Q: What does PBE give for orthorhombic TiWO5 (Pmn21, orthorhombic) (using the HfWO5 cell parameters)?
A: The calculated band gap is 1.09 eV.